Y₄CN (#74), (110) surface plane, slab thickness = 10.0 Å
functional: r2SCAN meta-GGA
WF: 2.62 eV

intermetallic Ca₃Pd₂Au (#65), (010) surface plane, slab thickness = 14.8 Å
functional: r2SCAN+SOC
WF: 2.76 eV

AgSeO₃, neutral vacant O site (Va_O) (3-fold site) in a sheet, 20-site supercell
functional: DFT (PBEsol)
remark: doubtful
WF: 5.78 eV

intermetallic YCu₄Zn₂ (#139), (101) surface plane, slab thickness = 3.9 Å
functional: r2SCAN+SOC
WF: 4.48 eV

intermetallic RuNiAl (#63), (001) surface plane, slab thickness = 9.4 Å
functional: DFT (PBEsol)
WF: 4.75 eV

Rh2In3 (P-3m1), (0001) surface, 21.9 Å film
functional: HSE06 hybrid DFT
WF: 4.21 eV

ordered InTe₀.₄Se₀.₂S₀.₄ (#166), (112̄0) surface plane, slab thickness = 6.2 Å
functional: r2SCAN+SOC
WF: 4.70 eV

intermetallic Zr₂AuZn (#123), (110) surface plane, slab thickness = 8.7 Å
functional: MVS
WF: 3.86 eV